Simulation summary

We ran DFT (r2SCAN) on the Y–vacancy complex (Y$_{Al}$–Va$_{Al}$) in w-AlN (total magnetization (μB): 1 for q = -2, 0 for q = -3, metastable minimum for q = -2) (remark: such values missed their lab check) and found that its emission width at 0 K (electron capture at charge -2) is 0.43 eV.